Calculated properties

With transition-state theory on rev-vdW-DF2//r2SCAN+rVV10, we obtain for RuO4 adsorbed on a full inhibitor layer of acetylacetone (enol) (bound by Hacac → C5H7O2* + ½ H2; 2.5 per nm²) on clean ruthenium (0001) surface (A = 1.57 nm² per cell) (remark: not checked against measurements; its electronic state is in doubt; with estimated vibrations) an Arrhenius activation energy for molecular desorption (250 °C) of 1.39 eV, a 150 °C rate constant for desorption as the intact molecule, as log10(k/s⁻¹) of 1.1, a 250 °C rate constant for desorption as the intact molecule, as log10(k/s⁻¹) of 4.3 and a 350 °C rate constant for desorption as the intact molecule, as log10(k/s⁻¹) of 6.5.